DFT results

| Crystal | Case | Functional | Remark | Result |
|---|---|---|---|---|
| gas-phase reaction PH2(NHMe) → PH2 + NHMe | - | a collision-limit estimate on ωB97M-V//PBE0-D3(BJ) | not checked against measurements | common logarithm of an upper bound on the high-pressure-limit rate constant in s⁻¹ at 200 °C -15.2; common logarithm of an upper bound on the high-pressure-limit rate constant in s⁻¹ at 300 °C -9.3; common logarithm of an upper bound on the high-pressure-limit rate constant in s⁻¹ at 400 °C -5.2 |
| gas-phase reaction Hf(vinyl)(NMe2)3 → Hf(NMe2)3 + vinyl | - | a collision-limit estimate on ωB97M(2)//PBE0-D3(BJ) | not checked against measurements | common logarithm of an upper bound on the high-pressure-limit rate constant in s⁻¹ at 200 °C -23.0; common logarithm of an upper bound on the high-pressure-limit rate constant in s⁻¹ at 300 °C -15.7; common logarithm of an upper bound on the high-pressure-limit rate constant in s⁻¹ at 400 °C -10.6 |
| gas-phase reaction InF3(NMe3) → InF3 + NMe3 | - | a collision-limit estimate on ωB97M(2)//PBE0-D3(BJ) | not checked against measurements | common logarithm of an upper bound on the high-pressure-limit rate constant in s⁻¹ at 200 °C -0.3; common logarithm of an upper bound on the high-pressure-limit rate constant in s⁻¹ at 300 °C 2.9; common logarithm of an upper bound on the high-pressure-limit rate constant in s⁻¹ at 400 °C 5.2 |
| gas-phase reaction In(NH2) → In + NH2 | - | a collision-limit estimate on r2SCAN-D4//PBE0-D3(BJ) | not checked against measurements; spin-orbit coupling is treated only roughly | common logarithm of an upper bound on the high-pressure-limit rate constant in s⁻¹ at 200 °C -16.2; common logarithm of an upper bound on the high-pressure-limit rate constant in s⁻¹ at 300 °C -10.7; common logarithm of an upper bound on the high-pressure-limit rate constant in s⁻¹ at 400 °C -6.8 |
| the gas-phase reaction Al(CH2Ph)Cl2 → AlCl2 + CH2Ph | - | a collision-limit estimate on PBE0-D3(BJ) | not checked against measurements | common logarithm of an upper bound on the high-pressure-limit rate constant in s⁻¹ at 200 °C -11.5; common logarithm of an upper bound on the high-pressure-limit rate constant in s⁻¹ at 300 °C -6.1; common logarithm of an upper bound on the high-pressure-limit rate constant in s⁻¹ at 400 °C -2.3 |
| gas-phase reaction RhCl2 → RhCl + Cl | - | a collision-limit estimate on ωB97M-V//PBE0-D3(BJ) | not checked against measurements; unsure, as CCSD(T) disagrees; spin-orbit coupling is treated only roughly | common logarithm of an upper bound on the high-pressure-limit rate constant in s⁻¹ at 200 °C -16.9; common logarithm of an upper bound on the high-pressure-limit rate constant in s⁻¹ at 300 °C -11.0; common logarithm of an upper bound on the high-pressure-limit rate constant in s⁻¹ at 400 °C -6.9 |
| gas-phase reaction TiH2 → TiH + H | - | a collision-limit estimate on ωB97M(2)//PBE0-D3(BJ) | not checked against measurements | common logarithm of an upper bound on the high-pressure-limit rate constant in s⁻¹ at 200 °C -13.4; common logarithm of an upper bound on the high-pressure-limit rate constant in s⁻¹ at 300 °C -8.3; common logarithm of an upper bound on the high-pressure-limit rate constant in s⁻¹ at 400 °C -4.7 |
| gas-phase reaction BEtCl2 → BCl2 + Et | - | a collision-limit estimate on r2SCAN-D4//PBE0-D3(BJ) | not checked against measurements | common logarithm of an upper bound on the high-pressure-limit rate constant in s⁻¹ at 200 °C -23.6; common logarithm of an upper bound on the high-pressure-limit rate constant in s⁻¹ at 300 °C -16.0; common logarithm of an upper bound on the high-pressure-limit rate constant in s⁻¹ at 400 °C -10.7 |
| gas-phase reaction ScCp2(hmds) → ScCp2 + hmds | hmds: bis(trimethylsilyl)amido | a collision-limit estimate on r2SCAN-D4//PBE0-D3(BJ) | not checked against measurements | common logarithm of an upper bound on the high-pressure-limit rate constant in s⁻¹ at 200 °C -21.2; common logarithm of an upper bound on the high-pressure-limit rate constant in s⁻¹ at 300 °C -13.7; common logarithm of an upper bound on the high-pressure-limit rate constant in s⁻¹ at 400 °C -8.4 |
| gas-phase reaction WF6(NHMe2) → WF6 + HNMe2 | - | a collision-limit estimate on PBE0-D3(BJ) | not checked against measurements | common logarithm of an upper bound on the high-pressure-limit rate constant in s⁻¹ at 200 °C 12.4 |
| the gas-phase reaction CdBr → Cd + Br | - | a collision-limit estimate on CCSD(T)//PBE0-D3(BJ) | not checked against measurements | common logarithm of an upper bound on the high-pressure-limit rate constant in s⁻¹ at 200 °C -0.8; common logarithm of an upper bound on the high-pressure-limit rate constant in s⁻¹ at 300 °C 1.7; common logarithm of an upper bound on the high-pressure-limit rate constant in s⁻¹ at 400 °C 3.5 |
| gas-phase reaction BH2(OtBu) → BH2 + OtBu | - | a collision-limit estimate on r2SCAN-D4//PBE0-D3(BJ) | not checked against measurements | common logarithm of an upper bound on the high-pressure-limit rate constant in s⁻¹ at 200 °C -42.6; common logarithm of an upper bound on the high-pressure-limit rate constant in s⁻¹ at 300 °C -31.8; common logarithm of an upper bound on the high-pressure-limit rate constant in s⁻¹ at 400 °C -24.3 |
| gas-phase reaction InMe2(hfac) → InMe2 + hfac | hfac: hexafluoroacetylacetonato | a collision-limit estimate on ωB97M(2)//PBE0-D3(BJ) | not checked against measurements | common logarithm of an upper bound on the high-pressure-limit rate constant in s⁻¹ at 200 °C -27.7; common logarithm of an upper bound on the high-pressure-limit rate constant in s⁻¹ at 300 °C -19.3; common logarithm of an upper bound on the high-pressure-limit rate constant in s⁻¹ at 400 °C -13.4 |
| the gas-phase reaction TaF5(OMe2) → TaF5 + Me2O | - | a collision-limit estimate on r2SCAN-D4//PBE0-D3(BJ) | not checked against measurements | common logarithm of an upper bound on the high-pressure-limit rate constant in s⁻¹ at 200 °C 6.6; common logarithm of an upper bound on the high-pressure-limit rate constant in s⁻¹ at 300 °C 8.5; common logarithm of an upper bound on the high-pressure-limit rate constant in s⁻¹ at 400 °C 9.8 |
| the gas-phase reaction AlCl2(OAc) → AlCl2 + OAc | - | a collision-limit estimate on r2SCAN-D4//PBE0-D3(BJ) | not checked against measurements | common logarithm of an upper bound on the high-pressure-limit rate constant in s⁻¹ at 200 °C -39.2; common logarithm of an upper bound on the high-pressure-limit rate constant in s⁻¹ at 300 °C -28.9; common logarithm of an upper bound on the high-pressure-limit rate constant in s⁻¹ at 400 °C -21.7 |
| the gas-phase reaction MnF3 → MnF2 + F | - | a collision-limit estimate on PBE0-D3(BJ) | not checked against measurements | common logarithm of an upper bound on the high-pressure-limit rate constant in s⁻¹ at 200 °C -17.5; common logarithm of an upper bound on the high-pressure-limit rate constant in s⁻¹ at 300 °C -11.7; common logarithm of an upper bound on the high-pressure-limit rate constant in s⁻¹ at 400 °C -7.6 |